Computed values

r2SCAN ΔSCF on r2SCAN+rVV10 geometries run on clean amorphous InGaZnO4, surface Zn atom (bonded to H and 3 O; 1.6 Å below the adsorbate-free surface's top heavy atom) beside intact adsorbed SiH3(NiPr2), coverage 0.86 per nm² (remark: its lab check passed, but had no case like this; one small patch, and a learned potential made the glass; partly dissociated, with a bond stretched by over 18%; at best metastable, as a reacted form is lower; a bond of the surface opens) finished: Zn 2p3/2 core-level shift with respect to the substrate line = 0.10 eV, Zn 2p3/2 CLS in the initial-state approximation, relative to the substrate peak = 0.27 eV, Zn 2p3/2 final-state shift vs. the substrate line = -0.17 eV
DFT-r2SCAN run on indium zinc oxide (amorphous, 1 In per 5 Zn), In atom (bonded to 5 O at 2.13 to 2.30 Å), defect-free, quenched sample 2 (remark: such values missed their lab check, which had only other elements; a learned potential made the glass) finished: ¹¹⁵In quadrupolar coupling constant C_Q = 237 MHz, quadrupole asymmetry parameter η = 0.67
ωB97M-V/SMD//B3LYP-D4 with 12 explicit outer waters run on aqueous-phase complexation reaction Zr(OH)4(H2O)2 + CH3O3S⁻ + H⁺ ⇌ Zr(CH3O3S)(OH)3(H2O)2 + H2O, ligand, in any protonation state: methanesulfonate (remark: not checked against measurements, and ωB97M-V/SMD's mean absolute error on binding constants is 1.8 log units) finished: logarithm of the equilibrium constant (log_10 K) at 25 °C = 5.1, standard Gibbs free energy of reaction at 25 °C = -28.9 kJ/mol
DFT-PBEsol run on anatase-phase TiO2 in which tellurium replaces 1 of the titanium atoms in 16 formula units, stress-free, space group P-4m2, the ideal anatase cell's axes a ≤ b (remark: the same calculation in r2SCAN+rVV10 missed its lab check; functionals give different space groups; the gap is narrow, which makes responses unsure) finished: fractional soft-mode contribution to ε_ion along a = 0.10, relative weight of the soft mode in the phonon part of the permittivity (E ∥ b) = 0.10, soft-mode fraction of the ionic dielectric constant along c = 0.10
harmonic transition-state theory on optB88-vdW//rev-vdW-DF2 run on splitting of chemisorbed CH3Cl into adsorbed CH3 and a chlorine adatom on Si-terminated C54-type TiSi2(111) (remark: the same calculation in rev-vdW-DF2 missed its lab check on barriers) finished: base-10 logarithm of the forward reaction rate constant in s⁻¹ at 200 °C = 4.2, base-10 logarithm of the forward reaction rate constant in s⁻¹ at 300 °C = 5.7, base-10 logarithm of the forward reaction rate constant in s⁻¹ at 400 °C = 6.8, log10 kb (s⁻¹ per site, unit coverages) at 300 °C = -4.7, log10 of the reactive sticking probability at 300 °C = -6.8
PBEsol + transition-state theory with r2SCAN vibrations run on intermetallic Al2Ti in Cmmm, 0.2 at.% excess Ti, with the a axis shorter than b (remark: the same calculation in r2SCAN missed its lab check on diffusion in compounds; a lower path may exist) finished: diffusion activation energy Q of Ti in the c direction at 300 °C (net atomic transport, not tracer) = 2.56 eV, log10 D_Ti (cm²/s) at 100 °C, ∥ c, net transport, not tracer = -38.8, log10 D_Ti (cm²/s) at 300 °C, ∥ c, net transport, not tracer = -26.7, log10 D_Ti (cm²/s) at 400 °C, ∥ c, net transport, not tracer = -23.4
rev-vdW-DF2 run on reaction Rh(CH2CHCH2)(CO)2(g) + 3 (CH3)2NNH2(g) → Rh(s) + 3 CH3NCH2(g) + 3 HCN(g) + 2 CO(g) + 11/2 H2(g) (remark: this method missed its lab check, putting depositions too far uphill) finished: reaction energy (electronic) = 6.61 eV, reaction Gibbs energy at 200 °C with all gaseous species at partial pressures of 1 bar = -1.38 eV, reaction Gibbs energy at 300 °C with all gaseous species at partial pressures of 1 bar = -2.71 eV, reaction Gibbs energy at 400 °C with all gaseous species at partial pressures of 1 bar = -4.05 eV
r2SCAN ΔSCF on r2SCAN+rVV10 geometries run on bare w-ZnO(10-10), surface Zn atom (bonded to 3 O; 0.3 Å below the surface's top heavy atom; one of 8 alike) (remark: its calibration, in a metal, may not carry over) finished: Zn 2p3/2 BE (vs. E_vac, one-point calibration to experiment) = 1026.92 eV
DD-PBE0 on r2SCAN geometries run on interstitial Li solute atom in hydrogenated amorphous silicon carbonitride SiCN:H (21% H), charge +1, Fermi level at mid-gap, mean over cells' lowest sites (remark: not checked against measurements; the glass is a bond-switching model; the guest binds to a flaw of the glass in some cells; the glass settled further in some cells) finished: insertion energy relative to an isolated Li atom = -2.82 eV
DFT-r2SCAN run on wurtzite GaN in P63mc, N self-interstitial (N_i), charge +2, C1 but nearly Cs symmetry, local vibrational mode: the highest of 3, mainly a stretch of N-N finished: harmonic frequency = 1780 cm⁻¹, harmonic frequency ω with nitrogen-15 substituted for the defect's nitrogen-14 atom = 1750 cm⁻¹, harmonic frequency with ¹⁵N substituted for ¹⁴N at an N site 1.19 Å from the defect N atom = 1750 cm⁻¹
HSE06 on r2SCAN geometries run on amorphous In-Ga oxide (In:Ga = 1:1), In atom (bonded to 6 O; 2.76 Å from the defect) at interstitial H (charge +1; as a hydroxyl; nearest metals Ga at 2.4 Å, In at 2.7 Å, In at 2.8 Å, Ga at 3.1 Å and Ga at 3.3 Å) (remark: such values missed their lab check, which had only other elements; a learned potential made the glass) finished: ¹¹⁵In quadrupolar coupling constant C_Q = -62 MHz
r2SCAN+rVV10 run on single Ir atom adsorbed on Cu(111), unreacted with the surface (remark: this method missed its lab check) finished: atomic binding energy to the surface, referenced to the atom in vacuum (positive if bound) = 4.19 eV
r2SCAN-D4//ωB97X-D3(BJ) run on the gas-phase dissociative ionization e⁻ + ZnBrI → ZnBr⁺ + I + 2 e⁻ (remark: not checked against measurements) finished: 0 K thermochemical limit for the reaction = 12.09 eV
rev-vdW-DF2 run on reaction RuCp2* → Ru(Cp)* + (Cp)* on Al-terminated RuAl(100) (remark: this method missed its lab check; the saddle is mainly another motion than the bond's breaking) finished: Ea from the adsorbed reactant = 1.72 eV, transition-state energy referenced to the vapour-phase reactant = 1.16 eV
one-shot HSE06 on r2SCAN+rVV10 orbitals and geometries run on free-standing (100) slab of polar orthorhombic (Pca21) HfO2 with 6 cation layers, polar axis c, at -1.5% biaxial strain, bare (remark: this method missed its lab check; the k-mesh can miss a band edge) finished: ionisation potential from the bulk valence band maximum averaged over the two faces = 8.90 eV
PBEsol on r2SCAN geometries run on single interstitial Ru atom in a-Zr41Si11N48, relaxed from the largest voids, mean over sites (remark: the same calculation in r2SCAN missed its lab check; a learned potential made the glass; single hops understate the barrier to diffusion) finished: minimum single-hop barrier = 1.27 eV, transition-state solution energy for the easiest hop, relative to bulk ruthenium = 1.62 eV
RPBE-D3//r2SCAN+rVV10 run on SiH2(NMe2)2 adsorbed on bare Si(100), with buckled dimers (p(2×2)), coverage 0.85 per nm², intact (remark: the same calculation in r2SCAN+rVV10 missed its lab check; partly dissociated, with a bond stretched by over 18%) finished: adsorption energy (negative if bound) = -2.10 eV
DFT-HSE06 run on SiO2 on Si(001) under 1.5% biaxial tension, Si dangling bond (backed by three Si, a model of the Pb1 centre) near the interface, 1.1 Å into the Si from interface 1 (remark: one site in one model; this method failed its lab check) finished: vertical (Franck–Condon) transition level from charge state +1 to 0, above EV of Si = 0.37 eV, E_rel (q: +1 → 0, after the vertical transition) = 0.33 eV, vertical (Franck–Condon) transition level from charge state 0 to +1, above EV of Si = -0.25 eV, E_rel (q: 0 → +1, after the vertical transition) = 0.29 eV, mass-weighted displacement ΔQ between charge states +1 and 0 = 2.8 amu^½ Å
B3LYP-D4/C-PCM with no outer waters run on Ge(C2H4NO2)(OH)5²⁻ ion in water solution, octahedral, singlet, ligand bound by 1 amine N; ligand, in any protonation state: glycinate finished: O–H distance for the bond involving the most positive hydrogen atom = 0.968 Å, vibrational zero-point energy = 359.8 kJ/mol, number of atoms coordinated to Ge = 6
DFT-r2SCAN run on Y2Rh3Ge (yttrium rhodium germanide) in R-3m (remark: not checked against measurements) finished: Y s contribution to the projected density of states at the Fermi level = 8 %, Y p-orbital share of the PDOS at EF = 1 %, Y d-state weight in the summed PDOS at EF = 29 %, Rh s contribution to the projected density of states at the Fermi level = 3 %, Rh p-orbital share of the PDOS at EF = 4 %, Rh d-state weight in the summed PDOS at EF = 41 %
RPBE//rev-vdW-DF2 run on NH2NH adsorbed on W(110) (remark: the same calculation in rev-vdW-DF2 missed its lab check) finished: formation energy relative to NH3(g) and H2(g) = 0.39 eV
DFT-r2SCAN run on glassy In2O3, O atom (bonded to 4 In; 3.39 Å from the defect) at interstitial H (charge +1; as a hydroxyl; nearest metals In at 2.5 Å, In at 2.5 Å, In at 2.6 Å, In at 2.7 Å and In at 2.8 Å) (remark: such values missed their lab check; a learned potential made the glass) finished: NQCC C_Q for ¹⁷O = -2.05 MHz, quadrupole asymmetry parameter η = 0.72
r2SCAN+rVV10 run on Al2SiO5 with an amorphous structure, reaction Al-O + HF → Al-F + H-O of one molecule with one Al-O bond, at one 1.72 Å bond picked for a low transition state, with the attacked Al bonded to 4 O, and the leaving O to 1 Si and 1 Al at an angle of 121° to the bond (remark: this method missed its lab check on reaction energies; a learned potential made the glass; other bonds change too; the search is unsure in glasses with a metal; the attacked bond doesn't fully break) finished: ΔG of reaction at 25 °C, 1 bar per gas = -1.12 eV, ΔG of reaction at 400 °C, 1 bar per gas = -0.53 eV, ΔG of reaction at 900 °C, 1 bar per gas = 0.24 eV
RPBE//rev-vdW-DF2 run on the reaction AlHI2* → AlHI* + I* on Al-terminated γ-TiAl(110) (remark: this method puts whole depositions too far uphill) finished: energy of reaction with all species adsorbed separately = 0.17 eV
r2SCAN+rVV10 run on amorphous Si:H at 10 at.% H concentration (cell composition H12Si108), one CO2 molecule, at one cell's lowest site, centred 2.53 Å from the nearest atom of the undisturbed glass, closest contact O to H 2.52 Å, at rest (remark: a learned potential made the glass; for the intact gas, which may also react with the glass) finished: QTAIM charge of the molecule = -0.09 e, bond length (maximum over the molecule's bonds) = 1.169 Å, max. glass-atom displacement = 0.08 Å, deformation energy of the glass = 0.02 eV
transition-state theory on optB88-vdW//r2SCAN+rVV10 run on a-SiO2 (4.1 OH/nm²), tetrakis(dimethylamido)hafnium adsorbed on a full inhibitor layer of CF3COOH (bound by CF3COOH + OH* → C2O2F3* + H2O; 3.4 per nm²), 1.45 nm² cell, gas at 10 Pa (remark: not checked against measurements; one patch of a glass that a learned potential made; the slab has a lower form; with estimated vibrations) finished: log10 of the equilibrium site occupancy (fraction of sites) by the intact molecule at 250 °C, neglecting reactions = -11.4
DFT-r2SCAN run on amorphous InGaZnO_x (In/Ga/Zn molar ratio 4/1/1), In atom (bonded to 6 O; 2.57 Å from the defect) at interstitial H (charge +1; as a hydroxyl; nearest metals Ga at 2.4 Å, In at 2.6 Å, In at 2.6 Å, In at 2.9 Å and Ga at 3.2 Å) (remark: such values missed their lab check, which had only other elements; a learned potential made the glass) finished: ¹¹⁵In quadrupolar coupling constant C_Q = 216 MHz, quadrupole asymmetry parameter η = 0.18
RPBE//rev-vdW-DF2 run on reaction Ru(CH3)(Cp)* → Ru(CH3)* + (Cp)* on Ru(0001) (remark: DFT didn't follow the whole path) finished: Ea from the adsorbed reactant = 0.37 eV
rev-vdW-DF2 on r2SCAN+rVV10 geometries run on single Ir atom on freestanding 1T-HfS2 monolayer with two S vacancies at nearest sites on opposite faces (remark: the same calculation in r2SCAN+rVV10 missed its lab check) finished: binding energy at the most stable site, relative to the free atom (positive = bound) = 8.43 eV, energy of the transition state for crossing the sheet, with the free atom as zero = -6.30 eV, energy at the global minimum site vs. adatom on the pristine sheet = -3.20 eV, energy at the through-sheet saddle point with respect to an adatom on the defect-free sheet = -1.07 eV
binary-encounter-Bethe (BEB) theory on Hartree-Fock orbitals with an ωB97M-V threshold run on gaseous InCl3(OH2), name: aquatrichloroindium (remark: not checked against measurements) finished: k_ion (Maxwellian electrons, kBT = 2 eV) = 2.6e-16 m³/s, k_ion (Maxwellian electrons, kBT = 3 eV) = 2.6e-15 m³/s, k_ion (Maxwellian electrons, kBT = 5 eV) = 1.9e-14 m³/s, k_ion (Maxwellian electrons, kBT = 10 eV) = 1e-13 m³/s
HSE06//r2SCAN+rVV10 run on rearranged form of amorphous Si3N4 with NH2 and NH, 1.16 nm² cell (remark: one patch of a glass that a learned potential made) finished: vacuum-referenced VBM of the slab's upper half = -5.70 eV, E_LUMO − E_vac for the upper half of the slab = -0.82 eV
r2SCAN+rVV10 run on amorphous Al3O3N, reaction Al-O + H2O → Al-OH + H-O of one molecule with one Al-O bond, at one 1.72 Å bond picked as typical, with the attacked Al bonded to 3 O and 1 N, and the leaving O to 3 Al at angles of 109° and 144° to the bond (remark: a learned potential made the glass; other bonds change too; rough, as the saddle's unstable mode wasn't resolved; the attacked bond doesn't fully break; includes a lasting rearrangement of the glass) finished: ZPE correction to the barrier measured from the separated reactants (free gas and empty glass) = 0.07 eV